Simulation summary

DFT (r2SCAN) predicts that Sr2Pt2In in C2/c has a bulk elastic modulus of 68 GPa. r2SCAN+rVV10 predicts that K₂Cu₂NpSe₄ in C2/m has a DOS-weighted average of E − E_VBM over occupied Np 5f states of -1.27 eV, a Se 4p electron count per atom (filled states) of 4.8 and a DOS-weighted average of E − E_VBM over occupied Se 4p states of -3.06 eV. hybrid DFT (HSE06) predicts that V₅Te₄ in C2/m has a theoretical energy gap of 0.06 eV. r2SCAN+rVV10 predicts that C₁₄H₁₄N₁₂O₆Zn in P1̄ has an elastic constant C24 of 3.1 GPa, an elastic constant C25 of 3.4 GPa, an elastic constant C26 of 0.2 GPa, an elastic constant C34 of 15.6 GPa, an elastic constant C35 of 9.3 GPa and an elastic constant C36 of 1.5 GPa. r2SCAN+U+rVV10 predicts that VBrCl in P3m1 has a heat of formation of -1.41 eV per atom. DFT (r2SCAN) predicts that TaNi2 in I4/mmm has a heat of formation of -0.32 eV per atom. r2SCAN+rVV10 gives Fe(C₃H₆O)₂(SCN)₂ in P1̄ an effective mass of electrons of 2.60 m_0. DFT (r2SCAN) gives ZrRhIrSn in F4̄3m a Drude plasma frequency of 1.51 eV, an rms band velocity at the Fermi level of 2.13 ×10⁵ m/s and a ρ0λ product of 58.4 ×10⁻¹⁶ Ω m².